{"compound": "alpha-cristobalite GeO₂", "space_group": "P4₁2₁2", "system": "(110) biaxial strain, ε∥ = +3%, ε⊥ = 0", "method": "r2SCAN+D3(BJ)-ATM", "total energy per atom referenced to zero strain [meV per atom]": 4.101, "⟨σ∥⟩ (tension positive) [GPa]": 1.453}
{"compound": "MgCd7SSe7", "space_group": "P3m1", "system": "-1% biaxial strain in the (0001) plane", "method": "PET-OMAD-S+D3(BJ) (machine-learned potential)", "total energy per atom referenced to zero strain [meV per atom]": 1.361, "⟨σ∥⟩ (tension positive) [GPa]": -0.820}